According to r²SCAN, orthorhombic B6 La1 Mo2 (space group No. 71) has a plasma frequency of 4.52 eV, a r.m.s. Fermi speed of 5.13 ×10⁵ m/s, a ρ0 × λ of 13.1 ×10⁻¹⁶ Ω m², a ħω_p,min of 4.09 eV, a largest intraband plasma frequency of 4.78 eV and a ρ × λ (best axis) of 11.0 ×10⁻¹⁶ Ω m².